* hydroxylated α-Al2O3(0001) slab carrying 15.3 bridging OH groups per square nanometer of surface, Ti atom (in Cl2Ti; bonded to 2 Cl, and to 3 O of the surface) of the adsorbed product of the step O-H* + O-TiCl3* → (O)2TiCl2* + HCl (earlier: TiCl4 binds at O-H and loses Cl as HCl), surface coverage 0.73 nm⁻²: r2SCAN ΔSCF on r2SCAN+rVV10 geometries (remark: not checked against measurements; the product may have lower forms; less sure, as electrons probably drifted into a level that the hole pulls down; less sure for a transition metal in a compound) final-state contribution to the Ti 2p3/2 core-level shift relative to Ti bonded to 4 Cl in gas-phase TiCl4 -1.03 eV